Computed values

formula; system; theory; remark; ΔE‡ for 10 Å migration from the lowest-energy site [eV]
an extra Al atom in amorphous SiO2 of ordinary density, built by bond switching; charge 0, mean over cells; r²SCAN+rVV10 on r²SCAN geometries; "not checked against measurements; the glass is a bond-switching model"; 2.63
gallium interstitial in amorphous Si₃N₄; +1 charge state, average over supercells; DD-PBE0 on r²SCAN geometries; "not checked against measurements; a learned potential made the glass; an electronic state is unsure; the guest binds to a flaw of the glass in some cells; a lower path may be missing"; 4.57